DFT results

formula & symmetry & case & theory & remark & shortest Ge–P bond length, q = 0 [Å] & off-centre displacement of the Ge atom at charge 0 [Å] \\
\hline
InAl3P4 & P-43m & Ge on In's site, an ordered alloy & r2SCAN meta-GGA & this charge state isn't settled & 2.45 & 0.00 \\